DFT results

| Formula | Case | Theory | Remark | Infrared intensity (per cell, summed over both in-plane directions) [km/mol] |
|---|---|---|---|---|
| amorphous SiO₂ slab bearing 4.1 OH per square nanometer of surface | band of the Si-O stretch of OH bonded to Si (mixed with the motion of the slab's own bonds; Si-O stretch of O bonded to Mo and Si; the higher in wavenumber of 2 such; 4 modes per cell) at the reacting site after the step O-H* + O-MoOCl3* → (O)2MoOCl2* + HCl (earlier: MoOCl4 binds at O-H and loses Cl as HCl), cell area 1.5 nm² | PBEsol | not checked against measurements; one small patch, and a learned potential made the glass; another conformer than in r2SCAN+rVV10; the product may have lower forms; rough, from few k-points | 740 |